Computed values

## BHCl$_2$(ads) → BCl$_2$(ads) + H(ads) on the Rh(211) surface
rev-vdW-DF2 results
length of the breaking B-H bond in the transition state: 1.91 Å
magnitude of the TS imaginary frequency with the slab atoms held fixed: 393 cm^-1
q$_{Bader}$(ads) at the TS: -0.15 e
change in forward activation energy on including zero-point energy: -0.08 eV

## BHN(C(CH$_3$)(NCH$_3$))(CH$_3$)* → BN(C(CH$_3$)(NCH$_3$))(CH$_3$)* + H* on the Cu(111) surface
rev-vdW-DF2 results
length of the breaking B-H bond in the transition state: 1.79 Å
magnitude of the TS imaginary frequency with the slab atoms held fixed: 504 cm^-1
q$_{Bader}$(ads) at the TS: -0.21 e
change in forward activation energy on including zero-point energy: -0.13 eV

## dissociation of adsorbed BH into adsorbed B and H on Mo(110)
rev-vdW-DF2 results
length of the breaking B-H bond in the transition state: 1.79 Å
magnitude of the TS imaginary frequency with the slab atoms held fixed: 798 cm^-1
q$_{Bader}$(ads) at the TS: -0.90 e
change in forward activation energy on including zero-point energy: -0.06 eV

## the reaction BH2F* → BHF* + H* on Ru(0001)
rev-vdW-DF2 results
remark: a reactant or product has no intact minimum
length of the breaking B-H bond in the transition state: 1.77 Å
magnitude of the TS imaginary frequency with the slab atoms held fixed: 253 cm^-1
q$_{Bader}$(ads) at the TS: -0.22 e
change in forward activation energy on including zero-point energy: -0.04 eV

## the reaction BH2OCH(CH2N(CH3)2)(CH3)* → BHOCH(CH2N(CH3)2)(CH3)* + H* on Ni(111)
rev-vdW-DF2 results
length of the breaking B-H bond in the transition state: 1.62 Å
magnitude of the TS imaginary frequency with the slab atoms held fixed: 362 cm^-1
q$_{Bader}$(ads) at the TS: -0.13 e
change in forward activation energy on including zero-point energy: -0.06 eV